First-principles data

Mg5HgSSe5 (Cm, #8); PBE (remark: doubtful: it includes the strain energy of another functional's geometry); energy of formation -1.10 eV per atom
Ga2SeS (P-3m1, #164), freestanding sheet, 2-layer; vdW-DF2; electron affinity 4.05 eV